DFT results

| Formula | Case | Theory | Result |
|---|---|---|---|
| aqueous [Sn(H2O)5]²⁺ | roughly square pyramidal, singlet | B3LYP-D4/C-PCM with no outer waters | O–H bond length for the most positively charged H 0.973 angstrom; ZPVE 315.7 kJ mol⁻¹; CN of Sn 5 |
| aqueous [Cr(C3H4N2)(H2O)5]³⁺ | octahedral, quartet, ligand bound by 1 ring N, protonated at ring N; ligand, in any protonation state: pyrazole | B3LYP-D4/C-PCM with no outer waters | O–H bond length for the most positively charged H 0.975 angstrom; ZPVE 526.6 kJ mol⁻¹; CN of Cr 6 |
| aqueous [RuI(H2O)5]²⁺ ion | octahedral, doublet | B3LYP-D4/C-PCM with no outer waters | O–H bond length for the most positively charged H 0.974 angstrom; ZPVE 339.8 kJ mol⁻¹; CN of Ru 6 |
| aqueous-phase [FeF4(H2O)2]− | octahedral, sextet | B3LYP-D4/C-PCM with no outer waters | O–H bond length for the most positively charged H 0.971 angstrom; ZPVE 144.5 kJ mol⁻¹; CN of Fe 6 |
| aqueous [In(C2H4N4)(OH)(H2O)4]²⁺ ion | octahedral, singlet, ligand bound by 1 ring N, protonated at ring N; ligand, in any protonation state: 3-amino-1,2,4-triazole | B3LYP-D4/C-PCM with no outer waters | O–H bond length for the most positively charged H 0.973 angstrom; ZPVE 494.6 kJ mol⁻¹; CN of In 6 |
| aqueous [In(NH3)2(OH)(H2O)3]²⁺ ion | distorted octahedral, singlet | B3LYP-D4/C-PCM with no outer waters | O–H bond length for the most positively charged H 0.973 angstrom; ZPVE 425.8 kJ mol⁻¹; CN of In 6 |
| aqueous [Zn(C5H5N)(H2O)5]²⁺ ion | octahedral, singlet, ligand bound by 1 ring N; ligand, in any protonation state: pyridine | B3LYP-D4/C-PCM with no outer waters | O–H bond length for the most positively charged H 0.971 angstrom; ZPVE 557.2 kJ mol⁻¹; CN of Zn 6 |
| [Mo(OH)2(H2O)4]⁺ cation in water | octahedral, quartet | B3LYP-D4/C-PCM with no outer waters | O–H bond length for the most positively charged H 0.973 angstrom; ZPVE 322.8 kJ mol⁻¹; CN of Mo 6 |